Crystal, Case, Method, Remark, Result
α-cristobalite SiO2(101) surface with 4.9 single silanol groups per nm², "band of the Si-O stretch of OH bonded to Hf and Si (mixed with the torsion of OH bonded to Si; 2 modes per cell) at the reacting site after the step O-HfCl3* + H2O → O-HfCl2(OH)* + HCl (earlier: HfCl4 binds at O-H and loses Cl as HCl), 1.6 nm² surface cell", r2SCAN+rVV10, such values missed their lab check in r2SCAN+rVV10; the product may have lower forms, minimum harmonic wavenumber among the band's modes 816 cm⁻¹; highest harmonic frequency in the band 836 cm⁻¹; harmonic frequency (E ⊥ surface) 833 cm⁻¹; ω_harm (E ∥ surface) 820 cm⁻¹
amorphous In-Zn-O with In:Zn = 1:5, "O atom (bonded to 1 In and 3 Zn; 3.23 Å from the defect) at an O vacancy holding one H (charge +1; as H on metal; the missing O was bonded to 4 Zn; nearest metals Zn at 1.9 Å, Zn at 2.0 Å, Zn at 2.2 Å, Zn at 2.3 Å and Zn at 2.7 Å)", r2SCAN, such values missed their lab check; a learned potential made the glass, ¹⁷O quadrupolar coupling constant C_Q 2.19 MHz; electric-field-gradient (EFG) asymmetry η 0.80
Ruddlesden-Popper-type Sr5Hf4O13, "fully relaxed, space group Cmc2_1, axes of the ideal Ruddlesden-Popper cell with a ≤ b", PBEsol, the same calculation in r2SCAN+rVV10 missed its lab check, frequency of the soft mode polarized along a 128 cm⁻¹; soft-mode wavenumber along b 128 cm⁻¹; frequency of the soft mode polarized along c 223 cm⁻¹; soft-mode fraction of the ionic dielectric constant along a 0.13; Δε_soft/ε_ion along b 0.13; relative contribution of the soft mode to the lattice dielectric constant along c 0.13
a-In–Ga–Zn–O with cation ratio In:Ga:Zn = 5:1:6, "O atom (neighbours Zn at 1.86 Å (which has 3 O), In at 2.07 Å (4 O), In at 2.11 Å (5 O); 2.5 Å from the defect) at an O vacancy holding one H (charge +1; as H on metal; the missing O was bonded to 3 In and 1 Ga; nearest metals Ga at 1.7 Å, In at 2.4 Å, In at 2.4 Å, In at 2.8 Å and Zn at 3.5 Å)", LAK on r2SCAN geometries, such values missed their lab check; a learned potential made the glass, ¹⁷O quadrupolar coupling constant C_Q 4.01 MHz; electric-field-gradient (EFG) asymmetry η 0.17